Simulation summary

[vdW-DF-cx] TiTaCN (R3m, #160), neutral interstitial B atom, 28-atom supercell, elemental reference states (remark: doubtful: it includes the strain energy of another functional's geometry): ΔEf = 3.48 eV
[SevenNet-0 (machine-learned potential)] Ta2BP (P6_3/mmc, #194), neutral Ta monovacancy, 32-atom supercell, elemental reference states: ΔEf = 3.67 eV
[r2SCAN+SOC] BaCaZnIn (F-43m, #216), neutral interstitial H atom, 32-atom supercell, elemental reference states (remark: doubtful: it includes the strain energy of another functional's geometry): ΔEf = -0.30 eV
[r2SCAN+D3(BJ)] Hf2VS4Te2, neutral antisite vanadium on the Te sublattice in a sheet, 27-atom supercell, elemental reference states (remark: doubtful: it includes the strain energy of another functional's geometry): ΔEf = 2.70 eV
[PBEsol] Hf2TiTe6, neutral antisite Ti on the Te sublattice (next to 3 Hf) in a sheet, 27-atom supercell, elemental reference states: ΔEf = 3.66 eV
[SevenNet-0 (machine-learned potential)] RuCo2PtAl4 (Cmmm, #65), neutral antisite Pt on the Ru sublattice, 32-atom supercell, elemental reference states: ΔEf = -0.26 eV
[MACE-MPA-0 (machine-learned potential)] Nb2WSi3C6 (P3m1, #156), neutral antisite Nb on the W sublattice, 48-atom supercell, elemental reference states: ΔEf = -0.84 eV
[PBEsol] MnAu2Ga (Fm-3m, #225), neutral antisite Mn on the Au sublattice, 32-atom supercell, elemental reference states: ΔEf = 0.84 eV
[PET-OMat-S (machine-learned potential)] Ta5Pd (P4/mmm, #123), neutral interstitial H atom, 24-atom supercell, elemental reference states: ΔEf = -0.25 eV
[r2SCAN+SOC] HfCuZn (P-6m2, #187), neutral antisite Cu on the Hf sublattice, 36-atom supercell, elemental reference states (remark: doubtful: it includes the strain energy of another functional's geometry): ΔEf = 1.26 eV
[r2SCAN+D3(BJ)+SOC] TaW2Mo (F-43m, #216), neutral Mo monovacancy, 32-atom supercell, elemental reference states: ΔEf = 4.14 eV
[AM05] ordered In0.5Ga0.5P0.875As0.125 (P1, #1), neutral Ga monovacancy (site 1 of 4), 32-atom supercell, elemental reference states (remark: doubtful: it includes the strain energy of another functional's geometry): ΔEf = 3.61 eV
[LDA] TiP2S6 (R3, #146), neutral S monovacancy (site 1 of 2), 36-atom supercell, elemental reference states (remark: doubtful: it includes the strain energy of another functional's geometry): ΔEf = 1.49 eV
[SevenNet-l3i5 (machine-learned potential)] CoGeTe (Pbca, #61), neutral Co monovacancy, 24-atom supercell, elemental reference states: ΔEf = 1.10 eV
[PET-OMat-S (machine-learned potential)] Sc2Te (I4/mmm, #139), neutral antisite Sc on the Te sublattice, 30-atom supercell, Sc-rich conditions: ΔEf = 1.40 eV
[PBEsol] Mg3Ru2Ga3 (P-62m, #189), neutral Ru monovacancy, 24-atom supercell, elemental reference states: ΔEf = 0.83 eV